{"compound": "gray antimony (Sb)", "system": "-1.5% biaxial strain in the (10-10) plane", "method": "DFT-PBEsol", "elastic strain energy [meV atom⁻¹]": 2.808, "⟨σ∥⟩ (tension positive) [GPa]": -1.030}